HISS gives substitutional Bi on the Hf site (BiHf) in baddeleyite-type HfO2 (spin-polarized, total moment 1 μB at charge state 0 and 0 μB at charge state -1) (remark: one charge is never the lowest (negative U); such barriers missed their lab check, and real ones can be far lower) a classical capture barrier from the configuration-coordinate curves (electron capture at charge 0) of 2.00 eV and a Marcus capture barrier (electron capture at charge 0) of 2.30 eV.